Calculated properties

With one-shot HSE06 on r2SCAN+rVV10 orbitals and geometries, we obtain for a freestanding HfO2 membrane with (001) faces and 2 cation layers, derived from the polar oIII polymorph (Pca2_1) (polar axis: c, supercell: 1x2, area: 52 Å², O²⁻ moved from − face to + face: 1 per supercell, face signs: as-cut polarization) (remark: not checked against measurements; the film left that phase as it relaxed, and what it became depends on the search; rough, as the bare film leaves this phase) an energy change relative to the bare film per pair of surface charges added (negative = favorable) of -0.630 eV. Calculations on a freestanding Hf0.5Zr0.5O2 membrane with (101) faces and 8 cation layers, derived from the polar oIII polymorph (Pca2_1) (P_s along c, interleaved Hf and Zr atomic layers, double-sided HF adsorption, 1 per side per 37 Å² cell) with PBEsol on r2SCAN+rVV10 geometries (remark: not checked against measurements; includes the effect of the field from its faces' net charge; the bare film is only metastable; it may have no barrier to the lower form; only metastable) yield a [E(slab + n HF) − E(bare slab) − n E(HF)]/n of -2.724 eV.